Crystal & System & Theory & Remark & Bader charge on Ru in the ground state [e] & Q_Bader of Ru (final state, incl. core-hole charge) [e] \\
\hline
clean Ru(0001) surface & surface Ru atom (bonded to 9 Ru, and to C and Ru of the adsorbate; 0.1 Å below the adsorbate-free surface's top heavy atom) beside reacted tricarbonyl(2,3-dimethylbutadiene)ruthenium (split into C8H10O2Ru (on Ru) and CO (on Ru)), adsorbate coverage of 0.99 per nm² & r2SCAN on r2SCAN+rVV10 geometries & other products may be lower & 0.01 & -0.30 \\